the sulfur vacancy with added NH near the interface of amorphous HfO2 on monolayer MoS2 (interface 1, 1.5 Å deep in the monolayer MoS2) was studied in HSE06+D3(BJ) (remark: one site in one model; the passivant doesn't stay bonded at the defect; includes a wider rearrangement of the stack; not checked against measurements), where its binding energy (positive if bound) relative to a free NH radical (charge +1 before and after) equals 7.23 eV, its binding energy (positive if bound) relative to a free NH radical (charge 0 before and after) equals 6.81 eV, its binding energy (positive if bound) relative to a free NH radical (Fermi level at the VBM of monolayer MoS2) equals 7.43 eV, its binding energy (positive if bound) relative to a free NH radical (Fermi level at mid-gap of monolayer MoS2) equals 6.81 eV and its binding energy (positive if bound) relative to a free NH radical (Fermi level at the CBM of monolayer MoS2) equals 5.99 eV.

Within HISS, an O vacancy with added NH near the a-Al2O3/a-In3GaZn2O8 interface (0.4 Å into the a-In3GaZn2O8 from interface 1) (remark: one site in one model; a lower structure may be missing; its depth differs with its charge; not checked against measurements) is found to have a binding energy (positive if bound) relative to a free NH radical (charge +2 before and after) of 1.47 eV.

a V_O–NH complex near the o-Hf0.5Zr0.5O2(100)/a-Al2O3 interface (0.0 Å into the a-Al2O3 from interface 1) was studied in HSE06 hybrid DFT (remark: one site in one model; a lower structure may be missing; the passivant doesn't stay bonded at the defect; not checked against measurements), where its binding energy (positive if bound) relative to a free NH radical (charge +2 before and after) equals 1.74 eV and its binding energy (positive if bound) relative to a free NH radical (Fermi level at the VBM of orthorhombic Hf0.5Zr0.5O2) equals 5.01 eV.

an O vacancy with added NH near the interface of GeO2 on Ge(001) (0.4 Å into the amorphous GeO2 from interface 1) was studied in HSE06 hybrid DFT (remark: one site in one model; not checked against measurements), where its binding energy (positive if bound) relative to a free NH radical (charge 0 before and after) equals 4.73 eV, its binding energy (positive if bound) relative to a free NH radical (Fermi level at the VBM of Ge) equals 4.73 eV, its binding energy (positive if bound) relative to a free NH radical (Fermi level at mid-gap of Ge) equals 4.73 eV and its binding energy (positive if bound) relative to a free NH radical (Fermi level at the CBM of Ge) equals 4.73 eV.